Simulation summary

1. cubic Na2LiRhH6 (Fm-3m), (110) facet, 5.1 Å film: HSE06 hybrid DFT electron affinity 1.66 eV